First-principles data

Formula	Space group	Case	Functional	Remark	Result
gas-phase dissociation Ni(allyl)2⁻ → Ni(allyl)⁻ + allyl	-	-	ωB97M-V//ωB97X-D3(BJ)	not checked against measurements	reaction energy for dissociation at 0 K 2.74 eV
hydroxylated monoclinic HfO₂(-111) surface (2.3 terminal OH/nm², 2.3 bridging OH/nm²)	-	surface Hf atom (bonded to 7 O; 1.8 Å below the adsorbate-free surface's top heavy atom) beside intact adsorbed HfCl4, 0.76 nm⁻² coverage	HSE06 ΔSCF on r2SCAN+rVV10 geometries	its lab check passed, but had no case like this; partly dissociated, with a bond stretched by over 18%; at best metastable, as a reacted form is lower; a bond of the surface opens; less sure for a transition metal in a compound	Hf 4f7/2 chemical shift referenced to the substrate's own Hf 4f7/2 line -0.01 eV
bare wz-ZnO(10-10)	-	reaction Zn* + 2 HCl(g) + 2 pyridine(g) → Zn vacancy holding 2 H + ZnCl2(py)2(g) (py = pyridine) at a top Zn atom (originally bonded to 3 O), 1.34 nm^2 surface supercell	ωB97M-V//r2SCAN+rVV10	not checked against measurements	net reaction energy per atom removed -3.34 eV
reaction Ru(acac)2(CO)* → Ru(acac)2* + CO* on Ru/Si-terminated CsCl-type RuSi(110)	-	acac: acetylacetonate	harmonic transition-state theory on RPBE//rev-vdW-DF2	-	200 °C forward rate constant, log10(k/s⁻¹) 1.0; 300 °C forward rate constant, log10(k/s⁻¹) 3.2; 400 °C forward rate constant, log10(k/s⁻¹) 4.8; log10 of the reverse reaction rate per site in s⁻¹ at unit coverages and 300 °C 3.5
the reaction SiH2I2* → SiH2I* + I* on Si-terminated tetragonal MoSi2(112) precovered with 16.9 Si per nm²	-	1.24 nm² cell	harmonic transition-state theory on RPBE//rev-vdW-DF2	the surface itself rearranges; the layer rearranges into a lower form than its reference; the layer has a lower arrangement that the search missed; counts from the reactant's rearranged layer	log10 of the reverse reaction rate per site in s⁻¹ at unit coverages and 300 °C -3.5
tetragonal P4mm PbTiO₃(001) ferroelectric capacitor with Pt(001) electrodes under short-circuit boundary conditions	-	17 cation planes thick, ending in TiO2, fcc Pt strained to fit the film, abrupt single-domain model, with Nb in place of all the outermost cations at its top interface	PBEsol on r2SCAN+rVV10 geometries	not checked against measurements	energy difference between polarization states (up minus down) -0.53 J/m^2
low-quartz SiO₂ (0001) surface capped with F at 9.7 atoms per nm²	-	etch step (*O)2SiF2 + HF(g) + HF(g) → (*O)SiF3 + *OH + HF(g) (HF breaking the Si-O back bond, with a second HF as the proton's relay), supercell cross-section 1.44 nm²	HSE06-D3(BJ)//r2SCAN+rVV10	not checked against measurements; a better way to the gas may need less	energy required to desorb the volatile reaction product 0.25 eV
bare monoclinic ZrO₂(-111) substrate	-	ordered monolayer of the thiol C18H38S (R-SH → RS* + H*, R = octadecyl, H* on a surface anion), 2-molecule cell, 4.51 molecules/nm²	r2SCAN+rVV10 on rev-vdW-DF2 geometries	not checked against measurements; protons moved, so the layer isn't quite the equation's product	grafting energy per molecule from the vapour onto the ungrafted surface (favourable when negative) -2.71 eV
isolated neutral N–V atom pair	-	most stable electronic state found within the spin-unrestricted approach	scalar-relativistic r2SCAN	-	expectation value of the S² operator with the atoms 1.4 Å apart 2.02
borophosphosilicate glass (BPSG) with 3 B and 2 P atoms per 14 Si atoms (Si₂₈B₆P₄O₇₅ cell)	-	reaction P-O + H2O → P-OH + H-O of one molecule with one P-O bond, at a single typical bond 1.56 Å long, where the attacked phosphorus has 4 P–O bonds and the leaving oxygen has 1 O–P and 1 O–Si bonds 151° apart	rev-vdW-DF2 on r2SCAN+rVV10 geometries	the same calculation in r2SCAN+rVV10 missed its lab check on reaction energies; the glass is a bond-switching model	reaction energy ΔE referenced to the isolated molecule and the bare glass, negative if favorable -0.40 eV
single Ga atom on free-standing pristine h-BN monolayer	-	-	r2SCAN+rVV10	this method missed its lab check	E_sheet + E_free atom − E_sheet+atom at the most stable site 0.32 eV; energy of the transition state for crossing the sheet, with the free atom as zero 6.79 eV; most favorable site energy measured from bulk gallium 2.71 eV; formation energy of the pass-through transition state, referenced to bulk Ga 9.82 eV
amorphous Al2O3 with 7.2 F per nm²	-	surface Al atom (bonded to F and 4 O; 2.0 Å below the surface's top heavy atom)	r2SCAN ΔSCF on r2SCAN+rVV10 geometries	its lab check passed, but had no case like this; one small patch, and a learned potential made the glass; the surface is metastable, as it has a lower form; its calibration, in a metal, may not carry over	vacuum-referenced Al 2p3/2 core-level binding energy calibrated against one experimental peak 82.10 eV
surface reaction BH₃(ads) + Cl(ads) → BH₂(ads) + HCl(ads) on Mo(110) bearing 5.3 preadsorbed Cl per nm²	-	cell cross-section 1.12 nm^2	harmonic transition-state theory on RPBE//rev-vdW-DF2	the layer rearranges into a higher form than its reference, and a lower one may exist; an adsorbed state may be short-lived	log10 of the reverse reaction rate per site in s⁻¹ at unit coverages and 300 °C 9.5
fifth intermediate in the aqueous cleavage of the Si-N bond of Si(NH2)2F-NHSiH3 (a cluster model of silicon nitride) by NH3	-	3 further explicit waters, etchant at 1 mol/L, associative path; at this point: adduct	B3LYP-D4/C-PCM	-	Si–N_LG distance (LG: leaving group) 2.021 Å; length of the new Si-O bond 1.754 Å; bond angle between the newly attached and departing groups 88 degrees
intermediate in the aqueous cleavage of the Si-H bond of SiH(SiH3)2-H (a cluster model of silicon) by HF2⁻	-	4 further explicit waters, etchant at 1 mol/L, associative path; at this point: adduct	ωB97M-V/SMD//B3LYP-D4	-	Wiberg bond order between the central Si and the leaving H 0.78; intrinsic atomic orbital (IAO) charge on the Si center 0.39 e; leaving-hydrogen IAO charge -0.27 e; Si-F Wiberg bond order (new bond) 0.24
bare Pt(111)	-	one impact of a neutral 4 eV Xe atom, incident at 45° from the normal, on a line that passes 1.63 Å from Pt at the top and 1.95 Å from Pt at the top, slab at 0 K, depths below the host's highest atom, negative above it	r2SCAN molecular dynamics	one trajectory, not a mean	potential energy change at 501.9 fs 0.69 eV
beta-Ga₂O₃	C2/m	B incorporated on the Ga sublattice (B_{Ga}), 4i lattice site, nearest-neighbour shell of 4 O atoms, mean separation 1.85 Å	DD-RSH-CAM	the carriers may be the host's own; a charge may not be stable	most positive stable charge state 2 e
the aqueous equilibrium [Al(H2O)6]³⁺ + C2H4NO2⁻ ⇌ [Al(C2H4NO2)(H2O)4]²⁺ + 2 H2O	-	ligand, in any protonation state: acetohydroxamate	DLPNO-CCSD(T)/CBS//B3LYP-D4 plus ωB97M-V/SMD solvation with no outer waters	the same calculation in ωB97M-V/SMD missed its lab check; the method's mean absolute error on like measurements is 9.5 log units	binding constant expressed as log10 K at 25 °C 26.3
layered hexagonal (held flat) GaN with Ge on 18.8% of the cation sites and compensating vacancies on 6.25% of the cation sites	-	stress-free, one quasi-random Ga36Ge9N48 cell	r2SCAN+rVV10	-	cell volume normalised by the number of cation sites 21.88 Å3; ratio of lattice constants c/a 1.432
Si(111) whose top-layer Si atoms each carry one H	-	etch step (*Si)3SiBr + Br(g) → (*Si)2SiBr2 + *Si• (Br• breaking the Si-Si back bond), 1.15 nm^2 surface supercell	HSE06-D3(BJ)//r2SCAN+rVV10	this method missed its lab check on barriers; a barrierless path may exist; its electronic state is in doubt; semilocal DFT tends to lower or remove radicals' barriers; the etchant has already bound at the start; the saddle may be that of another motion	E_TS − E_IS 0.55 eV; highest overall barrier between any state and a later state on the energy profile 0.60 eV
the gas-phase dissociation TaMeCl2 → TaCl2 + CH3	-	-	PBE0-D3(BJ)//ωB97X-D3(BJ)	not checked against measurements; a ground state's spin is unsure	dissociation energy at 0 K 3.00 eV
porous OSG (SiCOH) with CH3/Si = 2/3 (Si₂₇C₁₈O₄₅H₅₄ cell)	-	one N2 molecule, site of lowest insertion energy in one supercell, nearest atom of the unperturbed glass 2.84 Å from its center, tightest contact N–H 2.73 Å, thermal motion neglected	r2SCAN+rVV10	the glass is a bond-switching model	highest harmonic normal-mode frequency of the gas species with the glass network fixed 2490 1/cm; 2nd highest guest harmonic frequency in the frozen-host approximation 80 1/cm; ω_harm of the guest (3rd highest mode, fixed host) 60 1/cm; 4th highest guest harmonic frequency in the frozen-host approximation 50 1/cm
4H-SiC	-	Hg incorporated on the Si sublattice (Hg_{Si}), at the h site of Si, total magnetic moment 2 μ_B for q = 0 and 1 μ_B for q = -1	DD-r2SCAN	-	(0/-1) thermodynamic transition level above the valence band edge 1.22 eV; (0/-1) thermodynamic transition level below the conduction band edge 2.28 eV
elementary step CH₃CH* + O* → CH₂CH* + OH* on Rh(111)	-	-	harmonic transition-state theory on RPBE//rev-vdW-DF2	-	base-10 logarithm of the per-site forward rate constant in s⁻¹ at 200 °C and unit coverages -2.4; base-10 logarithm of the per-site forward rate constant in s⁻¹ at 300 °C and unit coverages 0.2; base-10 logarithm of the per-site forward rate constant in s⁻¹ at 400 °C and unit coverages 2.1; log10 of the reverse reaction rate per site in s⁻¹ at unit coverages and 300 °C 3.9